Calculated properties

PBEsol on HSE06 geometries run on monoclinic zirconia, Sc_Zr-Cl_O associate, charge +1, spin 1/2, on the O site with 3 Zr at a mean 2.09 Å, about C1 symmetry, nucleus: Zr with 6 O at 2.03 to 2.28 Å and 1 Cl at 2.54 Å, 4.92 Å from the atom with the most spin (remark: this charge is never the stable one) finished: quadrupolar coupling constant of ⁹¹Zr = -37.1 MHz, net spin within the atom's Voronoi cell = 0.016 electrons